| crystal | space group | system | functional | result | experiment |
|---|---|---|---|---|---|
| tetragonal CsNaS | P4/nmm | n-type conduction | r2SCAN with spin–orbit coupling | maximum power factor divided by relaxation time at 300 K 5.6 ×10¹⁰ W/(m K² s); maximum power factor divided by relaxation time at 600 K 15 ×10¹⁰ W/(m K² s); maximum power factor divided by relaxation time at 900 K 25 ×10¹⁰ W/(m K² s) | - |
| tetragonal AuAlSe2 | P42/m | - | r2SCAN+rVV10 | Al–Se nearest-neighbor distance 2.43 angstrom; Au–Se nearest-neighbor distance 2.43 angstrom | - |
| monoclinic MgZn2TeO6 | C2/c | - | r²SCAN | frequency of the highest phonon mode 766 1/cm; highest longitudinal-optic mode frequency at the Brillouin zone centre 766 1/cm; ⟨ω_ph⟩ 373 1/cm; equivalent Debye temperature for the first phonon frequency moment 715 K; largest frequency gap in the phonon band structure 24 1/cm; E_ZPE 69.4 meV atom⁻¹ | - |
| orthorhombic NaH2PO4·H2O | Pna21 | - | r²SCAN | refractive index for polarisation parallel to the a-axis 1.493; refractive index for polarisation parallel to the b-axis 1.495; n (E ∥ c) 1.462 | refractive index = 1.456 |